First-principles data

[revPBE] MnSe (P63/mmc) (remark: not the ground state): density of states at the Fermi level = 0.674 states/eV per atom, mean Fermi velocity = 3.261 10⁵ m/s, spin polarisation near the Fermi level = 22.72 %, largest spin moment on one atom = 4.233 μB
[optB88-vdW] Sn2PtS3Se3 (Cm), +2.4% biaxial strain parallel to (001), zero out-of-plane strain: energy relative to the unstrained cell = 12.86 meV/atom, mean in-plane stress, positive in tension = 3.432 GPa
[GGA-PBEsol] Pb2ZrSnO6 (R3m): formation energy = -2.09 eV per atom
[DFT-LDA] GaAlAsSb (P3m1), -0.8% uniaxial strain along [0001]: computed smallest direct gap = 0.322 eV
[r2SCAN meta-GGA] Ca3CrN3 (P63/m), at 5 GPa: largest spin moment on one atom = 0.518 μB
[PBEsol+D3(BJ)] portlandite CaH2O2, ε_biax = +1.5% in the (0001) plane: computed band gap = 3.99 eV
[rVV10] FeC2N2S2 (P-1), ε_biax = +1.6% in the (001) plane: longest distance from C to its first shell of neighbours = 1.177 Å, strain normal to the (001) plane = -0.920 %
[DFT-LDA] MgCoO2 (R-3m): volume = 8.9 Å³ per atom
[PET-MAD-S 1.6 (machine-learned potential)] Ti2HfCN2 (I4mm), -2.4% biaxial strain in the (001) plane: volume = 10.2 Å³ per atom
[MACE-MPA-0 (machine-learned potential)] SrBaHfSnO6 (P4/mmm): formation energy = -2.93 eV per atom
[GGA-PBE] Mg2CdHg3O6 (P3m1): density = 9.174 g/cm³, mean distance to the nearest neighbour = 2.299 Å, lattice constant a = 3.273 Å, lattice constant c = 16.75 Å, mean distance from the Hg site to its 6 nearest neighbours = 2.463 Å
[GGA-PBEsol] CoAuAg2 (Pmm2), spins alternating (001) planes: computed band gap = 0.00 eV
[MACE-MPA-0 (machine-learned potential)] Ga3Al4P4As3 (R3m): lowest optical phonon at the zone centre (negative if imaginary) = 41.30 cm⁻¹
[MACE-MPA-0 (machine-learned potential)] Zn5S3Se2 (R3m): formation energy = -0.77 eV per atom
[DFT-LDA] ZrSiO4 (P-4m2): formation energy = -2.99 eV per atom; vs lab value: ZrSiO4 (zircon, I41/amd): formation enthalpy -2033.4 kJ/mol, or -3.5125 eV/atom
[GGA-PBE] Ge2N2O (Cmc21), ε_biax = +2% in the (001) plane: longest distance from Ge to its first shell of neighbours = 1.872 Å, strain normal to the (001) plane = -0.470 %
[revPBE] Al5PAs3Sb (Cm) (remark: doubtful): hole mass (harmonic mean over directions) = 0.362 m_e
[GGA-PBE] ZrMoIr2Si2 (Pmc21): volume = 15.3 Å³ per atom
[GGA-PBE] Fe2Co3Pt3 (P-4m2): density of states within about 0.2 eV of the Fermi level = 0.822 states/eV per atom, spin polarisation near the Fermi level = -46.11 %, largest spin moment on one atom = 2.941 μB
[PET-OMAD-S (machine-learned potential)] W3MoO12 (R-3) (remark: without LO-TO splitting): highest zone-center phonon = 995 cm⁻¹
[DFT-LDA] Sc4AsN3 (Cm): bulk modulus = 74 GPa
[WC] ZnSiTe3 (R3c): volume = 25.9 Å³ per atom
[optB88-vdW] WC-type TaAs, ε_biax = -1.5% in the (0001) plane: density of states within about 0.2 eV of the Fermi level = 0.135 states/eV per atom, energy relative to the unstrained cell = 5.964 meV/atom, mean in-plane stress, positive in tension = -3.640 GPa
[GGA-PBEsol] InScO3 (P3m1): volume = 11.6 Å³ per atom
[GGA-PBE] LaIn3Si2 (P6/mmm) (remark: doubtful: it includes the strain energy of another functional's geometry): formation energy = 0.04 eV per atom
[r2SCAN meta-GGA] Sc3AlN4 (Cmmm) (remark: without LO-TO splitting): highest zone-center phonon = 710 cm⁻¹
[HSE06@PBE] Cd2ZnS3 (P3m1): computed band gap = 2.08 eV
[GGA-PBEsol] Sr2SnTiO6 (I4/m), ε_biax = -1% in the (100) plane (remark: without LO-TO splitting): highest zone-center phonon = 802 cm⁻¹
[PBE0] ScBi2FeO6 (R3), ε_biax = +1% in the (0001) plane: largest spin moment on one atom = 4.198 μB
[r2SCAN+rVV10] AuCl (I4/mmm) (remark: doubtful: it includes the strain energy of another functional's geometry): formation energy = 0.00 eV per atom; vs lab value: AuCl (I41/amd): formation enthalpy -34.7 kJ/mol (298.15 K)
[DFT-LDA] YSi2VO8 (I-4m2), keeping the InSi2VO8 lattice: electron effective mass = 2.25 electron masses
[GGA-PBE] CdCo2O3 (I-4m2) (remark: not the ground state): density = 5.805 g/cm³, mean distance to the nearest neighbour = 2.013 Å, lattice constant a = 3.360 Å, lattice constant c = 14.10 Å, mean distance from the Co site to its 4 nearest neighbours = 1.968 Å